First-principles data

DFT-HSE06 gives Ta2MoW3 (Cmmm) a volume of 16.3 Å³ per atom.
HSE12s predicts that MoCo3 (P63/mmc) (on the lattice of MoRh3) has a density of states N(E) averaged over approximately EF ± 0.2 eV of 0.422 states/eV per atom, a spin polarisation near the Fermi level of 13.68 % and a largest on-site spin moment of 2.422 μB.
DFT-PBEsol predicts that MgP2 (I4122) (remark: doubtful) has an εs of 12.7.
DFT-HSE06 gives NaLaTiO4 (P4/nmm, no. 129) a computed electronic band gap of 3.96 eV.
r²SCAN+SOC predicts that Ba2Al6BiSb (Amm2, no. 38) has a density of states N(E) averaged over approximately EF ± 0.2 eV of 0.331 states/eV per atom.
r²SCAN+rVV10 predicts that Mg6HgS6Se (R3m, no. 160) has an orientationally averaged effective hole mass (harmonic average) of 0.519 m0.
DFT-r2SCAN gives Na2HgBi (Cmcm, no. 63) (on the lattice of Na2AuBi) a computed electronic band gap of 0.00 eV.
PBEsol+DMFT gives CoZn5 (R32, no. 155) a largest long-lived d-shell local moment in the paramagnetic state of 0.223 μB, a largest instantaneous d-shell moment m_inst of 1.308 μB and a quasiparticle mass renormalisation of 1.341.
BEEF-vdW gives Pb4At5I3 (Cm, no. 8) a heat of formation of -0.85 eV atom⁻¹.
rVV10 predicts that Ta2Se (P4/nmm, no. 129) (+1.6% uniaxial strain along [100]) has a density of states N(E) averaged over approximately EF ± 0.2 eV of 0.674 states/eV per atom, a strain-induced change in total energy of 2.390 meV/atom and a uniaxial normal stress (compression negative) of 2.502 GPa.
BEEF-vdW predicts that Hf4GaSi (I422, no. 97) has a volume of 19.3 Å³ per atom.
DFT-PBEsol predicts that InGaAlP3 (P3m1, no. 156) (+0.5% biaxial strain in the (0001) plane) (remark: without LO-TO splitting) has a highest phonon wavenumber at q = 0 (without LO–TO splitting) of 433 cm-1.
HSE03 predicts that MnPtNi2 (C2/m) has a volume of 13.3 Å³ per atom.
Stillinger-Weber (force field) predicts that Cd4SSeTe2 (Cm, no. 8) has a softest optical mode frequency at q = 0 (negative if unstable) of 63.29 cm-1.
MACE-MPA-0 (machine-learned potential) gives SrCuGa (P4/nmm, no. 129) a bulk modulus B0 of 19 GPa.
r²SCAN+rVV10 predicts that Ba2SrCdS4 (Cmmm) (remark: doubtful: it includes the strain energy of another functional's geometry) has a heat of formation of -1.93 eV atom⁻¹.
DFT (LDA) gives Cu2CdSiS2Te2 (C2, no. 5) (-1% uniaxial strain along [001]) a strain-induced change in total energy of 0.360 meV/atom and a uniaxial normal stress (compression negative) of -0.510 GPa.
PET-MAD-S 1.6 (machine-learned potential) predicts that Mo4ZnGaC2 (P-6m2, no. 187) has a volume of 13.3 Å³ per atom.
DFT (LDA) predicts that Cd3ZnS3Se (P3m1, no. 156) has a volume of 23.6 Å³ per atom.
DFT-HSE06 predicts that IrCu (I41/amd) (on the lattice of IrRh) has a density of states N(E) averaged over approximately EF ± 0.2 eV of 0.564 states/eV per atom and a mean Fermi velocity ⟨vF⟩ of 3.695 10⁵ m/s.
r²SCAN+rVV10+SOC predicts that SrGeBr6 (Fm-3m) has a volume of 41.1 Å³ per atom.
DFT-PBEsol predicts that YPd2AlGa2 (P-3m1, no. 164) has a basal-plane ρλ of 10.17 10⁻¹⁶ Ω m², a c-axis resistivity scaling figure of merit (ρ0λ) of 13.71 10⁻¹⁶ Ω m², a Poisson's ratio (Voigt–Reuss–Hill average) of 0.340, a longitudinal wave speed cL in a polycrystal of 4.614 km/s, a vt (polycrystal) of 2.272 km/s and a Debye temperature from elastic wave velocities of 293.4 K.
SevenNet-0 (machine-learned potential) gives AgGaO2 (I-42d, no. 122) a softest optical mode frequency at q = 0 (negative if unstable) of 42.37 cm-1.
DFT-HSE06 gives TaB3 (C2/m, no. 12) a volume of 9.8 Å³ per atom.